[TASK] O vacancy near the interface of amorphous Al₂O₃ on single-layer WSe₂, d = 4.3 Å from interface 2 into a-Al₂O₃, local coordination 3 × Al (remark: one site in one model; shallow levels aren't counted; includes a wider rearrangement of the stack; the defect moves or rebonds away from this site; a lower structure may be missing): stable charge across the gap of monolayer WSe2 = 2 e